DFT results

Formula, Symmetry, Case, Theory, Remark, Formation energy [eV atom⁻¹]
Re2SSeTe2, P-1, -, mBEEF, doubtful: it includes the strain energy of another functional's geometry, -0.3
InGaS2 (indium gallium sulfide), "P6_3mc, No. 186", "two-dimensional crystal, thickness 1 layer", vdW-DF-cx, doubtful: it includes the strain energy of another functional's geometry, -0.6
Ti6CN2, P42/mnm, -, DFT-HSE06, doubtful: it includes the strain energy of another functional's geometry, -1.2
Ba3ZrRu2O9 (barium zirconium ruthenium oxide), "P6_3/mmc, No. 194", -, SOGGA, doubtful: it includes the strain energy of another functional's geometry, -2.4
Ti2CAs, P63/mmc, -, LAK, -, -0.9
WMo4S10 (tungsten molybdenum sulfide), "Cm, No. 8", -, PET-OMat-S+D3(BJ) (machine-learned potential), -, -1.0
BiSbSeTe2, -, two-dimensional crystal, DFT-r2SCAN, -, -0.3
Zr2CoSi (zirconium cobalt silicide), "Pmc2_1, No. 26", -, MS-PBEl, doubtful: it includes the strain energy of another functional's geometry, -0.6
Sr8Ag intermetallic, "I4/mmm, No. 139", -, TM, doubtful: it includes the strain energy of another functional's geometry, 0.1
Sc5HfZn6 intermetallic, "Cmmm, No. 65", -, PET-OMat-S (machine-learned potential), -, -0.3
PtAu5Cu6 intermetallic, "Immm, No. 71", -, DFT-HSE06, doubtful: it includes the strain energy of another functional's geometry, -0.1
Ba2PtAl2 intermetallic, "R-3m, No. 166", -, PET-OMAD-S (machine-learned potential), -, -0.6
K2SrZn2SeS3, "Cm, No. 8", -, SevenNet-0+D3(BJ) (machine-learned potential), -, -1.3
USbTe, "P4/nmm, No. 129", -, DFT-HSE06, doubtful: it includes the strain energy of another functional's geometry, -1.1
La4Al3Ga intermetallic, "C2/m, No. 12", -, DFT-r2SCAN, -, -0.5
Pd2ZnIn2 intermetallic, "P4/mbm, No. 127", -, DFT-PBEsol, -, -0.4
In3GaAs4 (indium gallium arsenide), "P3m1, No. 156", -, rev-vdW-DF2, doubtful: it includes the strain energy of another functional's geometry, -0.2
Hf2ZrTiPt4S16, "C2/m, No. 12", -, PET-OMat-S+D3(BJ) (machine-learned potential), -, -1.0
Pb5S3Se2, "I4/mmm, No. 139", -, MACE-MPA-0 (machine-learned potential), -, -0.6
YPd2Sn intermetallic, "P6_3/mmc, No. 194", -, mBEEF, doubtful: it includes the strain energy of another functional's geometry, -1.0
Mg7PbS4Se2Te2, "I4mm, No. 107", -, DFT-PBEsol, -, -1.1
HfZr2PtAuNiAl3, Imm2, -, DFT-r2SCAN, -, -0.8
LaCo2Zn5 intermetallic, "Immm, No. 71", -, DFT-HSE06, doubtful: it includes the strain energy of another functional's geometry, 0.1
Ni2CoCu5Al8, Amm2, -, MACE-MPA-0 (machine-learned potential), -, -0.4
BaSe2S, "P-42_1m, No. 113", -, SevenNet-l3i5 (machine-learned potential), -, -1.0
CdHg2Te3, Pmm2, -, PET-OMAD-S+D3(BJ) (machine-learned potential), -, -0.1
ScPdSi (scandium palladium silicide), "P-6m2, No. 187", -, DFT-PBEsol, -, -1.0
Ni6Ga8Al intermetallic, "R-3, No. 148", -, DFT-HSE06, doubtful: it includes the strain energy of another functional's geometry, -0.5
YScIn2N4 (yttrium scandium indium nitride), "P2_1/m, No. 11", -, DFT-HSE06, -, -0.8
Zr3TaSe8 (zirconium tantalum selenide), "C2/m, No. 12", -, optB88-vdW, doubtful: it includes the strain energy of another functional's geometry, -1.3
Hg2Zn3Se3Te2, "R3m, No. 160", -, DFT-PBEsol, -, -0.4
AgCuGa2Se4 (silver copper gallium selenide), "Amm2, No. 38", -, DFT-HSE06, -, -0.6